Simulation summary

According to r²SCAN, LaScO3 (space group #161) (remark: doubtful: the cell and its end members may not have kept one structure) has a ΔE_mix vs. R-3c La2O3 and R-3c Sc2O3 of -81.06 meV per atom.